## the reaction SiF4* → SiF3* + F* on Si-terminated tetragonal MoSi2(112)
rev-vdW-DF2 results
remark: DFT didn't follow the whole path
TS Si···F distance (bond cleavage): 1.79 Å
ν$_{imag}$ of the transition state (magnitude, slab frozen): 64 cm-1
q$_{ads}$(TS), net Bader charge: -0.56 e
ZPE correction to the forward barrier: -0.05 eV